Computed values

Within rMS-RPBEl, VAs4 (C2/c, No. 15) (remark: doubtful: it includes the strain energy of another functional's geometry) is found to have a heat of formation of -0.13 eV/atom.

Within PET-OMAD-S (machine-learned potential), LaPdP (P-6m2, No. 187) is found to have a heat of formation of -1.37 eV/atom.